Computed values

According to r²SCAN+rVV10 with HSE06 band edges, Mg on Sb's site in stibnite Sb2S3 [Pnma] (site 4c at 0.35 0.25 0.97, in the growth that favours it most) (remark: further charges may be stable) has a formation energy (charge +1, Fermi level at VBM) of 0.75 eV and a formation energy (charge -1, Fermi level at VBM) of 1.30 eV.
At the r²SCAN with HSE06 band edges level, Se on S's site in ZrP2S6 [P42/m] (site 4j at 0.18 0.84 0, in the growth that favours it most) shows a formation energy (charge +2, Fermi level at VBM) of -0.32 eV, a formation energy (charge 0, Fermi level at VBM) of -0.02 eV, a formation energy (charge -1, Fermi level at VBM) of 2.81 eV and a formation energy (charge -2, Fermi level at VBM) of 5.41 eV.